DFT results

crystal, space group, case, functional, remark, result
dipalladium silicide, P-62m, "Si-on-Pd antisite defect, the 3g Pd site", PBEsol + dilute-defect thermodynamics, "not checked against measurements; the crystal distorts easily, so it may depend on the cell; may depend on the cell's size", effective formation energy at low temperature (stoichiometric crystal) 2.10 eV
gaseous dichloro(methyl)aluminium (AlMeCl2), -, "Cl atom (bonded to Al; one of 2 alike), isolated molecule", PBEsol ΔSCF on r²SCAN+rVV10 geometries, "its lab check passed, but lacked some of these elements", "core-level Cl 2p3/2 binding energy (from the vacuum level, calibrated to one measured line) 205.90 eV; core-level Cl 2p3/2 binding-energy shift (relative to Cl bonded to H in gaseous HCl) -1.49 eV"
quartz (silicon(IV) oxide), P3221, "interstitial Cu, charge +2, spin 1/2, about C1 symmetry, nucleus: Cu with 4 O at 1.89 to 2.26 Å, part of the defect and with the most spin", HSE06, "transition-metal guests' couplings missed their lab check; much of the isotropic part may be the PAW potential's error; the orbital term is left out, and may be large", principal ⁶³Cu hyperfine value (smallest in size) -32.1 MHz; principal ⁶³Cu hyperfine value (middle in size) -302 MHz; principal ⁶³Cu hyperfine value (largest in size) 719 MHz; core-polarization part of the isotropic ⁶³Cu hyperfine coupling -234 MHz
"initially bare TiN(111), ending in Ti, after replacing 6.5 N per nm² by 3 Cl each", -, 0.93 nm² cell, r²SCAN+rVV10, "a rebuilt layer, which a real surface needn't reach; from a provisional projection; r2SCAN+rVV10's magnetism here may be an artefact; the slab may be too thin", mean ICOHP of the intact back bonds to N before the modification (lifted surface Ti bonded to 4 Cl of the added atoms) -3.16 eV; mean ICOHP of the intact back bonds to N after the modification (lifted surface Ti bonded to 4 Cl of the added atoms) -3.99 eV